DFT results

transition-state theory on r²SCAN+rVV10 run on otherwise H-terminated Si(110), reaction AsH3(g) → AsH2* + H* (dissociative adsorption) at two bonded surface atoms (bare Ge and bare Ge), 1.25 nm² cell (remark: this method missed its lab check on barriers) finished: log10(rate/s⁻¹) per free site from the gas at 1 Torr, 400 °C = 2.6, log10(rate/s⁻¹) per free site from the gas at 1 Torr, 600 °C = 2.6, log10(rate/s⁻¹) per free site from the gas at 1 Torr, 800 °C = 2.7, log10(rate/s⁻¹) per free site from the gas at 1 Torr, 1000 °C = 2.8, log₁₀ of the first-order rate constant for reaction from the adsorbed state, in s⁻¹, at 400 °C = 8.5, log₁₀ of the first-order rate constant for reaction from the adsorbed state, in s⁻¹, at 600 °C = 9.5
transition-state theory on HSE06-D3(BJ)//r²SCAN+rVV10 run on Si(111) whose top-layer Si atoms each carry one H, etch step (*Si)GeH(OH)2 + H2O(g) → *SiH + GeH(OH)3(g) (H2O breaking the last Ge-Si back bond), 1.15 nm² cell (remark: r2SCAN+rVV10 missed its lab check on barriers) finished: log10(rate/s⁻¹) per free site, from the gas at 1 Torr and 25 °C = -21.8, log10(rate/s⁻¹) per free site, from the gas at 1 Torr and 250 °C = -11.6, log10(rate/s⁻¹) per free site, from the gas at 1 Torr and 600 °C = -6.1, log10 of the first-order rate constant in s⁻¹ for reaction of the adsorbed reactant at 25 °C = -16.6, log10 of the first-order rate constant in s⁻¹ for reaction of the adsorbed reactant at 250 °C = -4.2, log10 of the first-order rate constant in s⁻¹ for reaction of the adsorbed reactant at 600 °C = 2.3
transition-state theory on HSE06-D3(BJ)//r²SCAN+rVV10 with a ωB97M-V cluster correction run on a-SiO2 with Si-CH3 species at an areal density of 4.1 nm⁻², etch step (*O)2Si(CH3)2 + H2O(g) → (*O)2Si(CH3)(OH) + CH4(g) (H2O replacing CH3), at the Si that starts bonded to O at 1.64, O at 1.65, C at 1.84 and C at 1.85 Å, whose 1.85 Å bond breaks, 1.45 nm² cell (remark: r2SCAN+rVV10 missed its lab check on barriers; may include the release of crowding strain; one patch of a glass that a learned potential made; one site of one small amorphous model) finished: log10(r/s⁻¹) for barrier crossing per vacant site from the gas at 1 Torr and 25 °C = -31.5, log10(r/s⁻¹) for barrier crossing per vacant site from the gas at 1 Torr and 250 °C = -17.1, log10(r/s⁻¹) for barrier crossing per vacant site from the gas at 1 Torr and 600 °C = -9.3, base-10 logarithm of the first-order rate constant in s⁻¹ for reaction of the adsorbed reactant at 25 °C = -27.3, base-10 logarithm of the first-order rate constant in s⁻¹ for reaction of the adsorbed reactant at 250 °C = -11.0, base-10 logarithm of the first-order rate constant in s⁻¹ for reaction of the adsorbed reactant at 600 °C = -2.3
transition-state theory on rev-vdW-DF2//r²SCAN+rVV10 run on aminated monoclinic HfO2(001) surface carrying 3.8 μ-NH2 and 3.8 μ-OH groups per nm², etch step *Hf + *OH + HF(g) → *Hf-F + H2O(g) (HF turning OH into H2O), 1.06 nm² cell (remark: not checked against measurements; the products lie above the transition state; the surface is metastable, as it has a lower form) finished: log10(rate/s⁻¹) per free site, from the gas at 1 Torr and 600 °C = 3.9
transition-state theory on RPBE//r²SCAN+rVV10 run on (0001) surface of β-Si3N4 covered by 6.0 OH and 6.0 NH per nm², reaction O-H* + HfCl4 → O-HfCl3* + HCl (first ligand exchange), 1.50 nm² cell (remark: r2SCAN+rVV10 missed its lab check on barriers; a lower path may exist; the products lie above the transition state) finished: log10(rate/s⁻¹) per free site from the gas at 1 Torr, 100 °C = -20.6, log10(rate/s⁻¹) per free site from the gas at 1 Torr, 200 °C = -16.2, log10(rate/s⁻¹) per free site from the gas at 1 Torr, 300 °C = -13.4, log10(rate/s⁻¹) per free site from the gas at 1 Torr, 400 °C = -11.4
transition-state theory on HSE06-D3(BJ)//r²SCAN+rVV10 run on amorphous InGaZnO4 with an areal OH density of 6.9 groups/nm², reaction O-SiH2(NHtBu)* + H2O → O-SiH2(OH)* + tBuNH2 (co-reactant's ligand exchange; following O-H* + SiH2(NHtBu)2 → O-SiH2(NHtBu)* + tBuNH2; the grafted Si is bonded to one O of the surface), 1.16 nm² cell (remark: r2SCAN+rVV10 missed its lab check on barriers; one patch of a glass that a learned potential made) finished: log10(rate/s⁻¹) per free site from the gas at 1 Torr, 100 °C = 2.3, log10(rate/s⁻¹) per free site from the gas at 1 Torr, 200 °C = 2.1, log10(rate/s⁻¹) per free site from the gas at 1 Torr, 300 °C = 2.0, log10(rate/s⁻¹) per free site from the gas at 1 Torr, 400 °C = 1.9, log₁₀ of the first-order rate constant for reaction from the adsorbed state, in s⁻¹, at 100 °C = 5.8, log₁₀ of the first-order rate constant for reaction from the adsorbed state, in s⁻¹, at 200 °C = 7.1
transition-state theory on RPBE//r²SCAN+rVV10 run on otherwise H-terminated Ge(110), reaction AsH3(g) → AsH2* + H* (dissociative adsorption) at two bonded surface atoms (bare Ge and bare Ge), 1.36 nm² cell (remark: r2SCAN+rVV10 missed its lab check on barriers) finished: log10(rate/s⁻¹) per free site from the gas at 1 Torr, 300 °C = -4.0, log10(rate/s⁻¹) per free site from the gas at 1 Torr, 400 °C = -3.0, log10(rate/s⁻¹) per free site from the gas at 1 Torr, 500 °C = -2.3
transition-state theory on HSE06-D3(BJ)//r²SCAN+rVV10 with a ωB97M-V cluster correction run on stepped (0001) surface of 4H-SiC (bilayer step height), all other surface sites capped by H, reaction H2(g) + Cl* → H* + HCl(g) (exchange with a surface group; the two bonds swap partners) at a surface C atom at a step's edge, a neighbouring C bears H, 2.62 nm² cell (remark: not checked against measurements; other bonds change too) finished: log10(rate/s⁻¹) per free site from the gas at 1 Torr, 1100 °C = -6.0, log10(rate/s⁻¹) per free site from the gas at 1 Torr, 1350 °C = -4.2, log10(rate/s⁻¹) per free site from the gas at 1 Torr, 1600 °C = -2.9
transition-state theory on RPBE//r²SCAN+rVV10 run on bare Cu(111), reaction W(CO)6 → W(CO)5* + CO* (dissociative adsorption), 0.88 nm² cell (remark: r2SCAN+rVV10 missed its lab check on barriers; a barrierless path may exist) finished: log10(rate/s⁻¹) per free site from the gas at 1 Torr, 100 °C = -27.2, log10(rate/s⁻¹) per free site from the gas at 1 Torr, 200 °C = -21.5, log10(rate/s⁻¹) per free site from the gas at 1 Torr, 300 °C = -17.7, log10(rate/s⁻¹) per free site from the gas at 1 Torr, 400 °C = -15.0
transition-state theory on rev-vdW-DF2//r²SCAN+rVV10 run on clean GaN(11-20), reaction H2O(g) → OH* + H* (dissociative adsorption; OH goes to the Ga atom and H to the N atom) at two bonded surface atoms (bare Ga and bare N), 1.14 nm² cell (remark: r2SCAN+rVV10 missed its lab check on barriers) finished: log10(rate/s⁻¹) per free site from the gas at 1 Torr, 700 °C = 4.0, log10(rate/s⁻¹) per free site from the gas at 1 Torr, 900 °C = 3.8, log10(rate/s⁻¹) per free site from the gas at 1 Torr, 1100 °C = 3.6, log₁₀ of the first-order rate constant for reaction from the adsorbed state, in s⁻¹, at 700 °C = 8.2, log₁₀ of the first-order rate constant for reaction from the adsorbed state, in s⁻¹, at 900 °C = 9.1, log₁₀ of the first-order rate constant for reaction from the adsorbed state, in s⁻¹, at 1100 °C = 9.8